Computed values

Q: What does r2SCAN give for Ga4Al12SiAs15 (I-43m)?
A: The formation energy is -0.5 eV atom⁻¹.

Task: estimate the r2SCAN+rVV10 result for Cs4MgO3 (P-1).
Answer: formation energy -1.6 eV atom⁻¹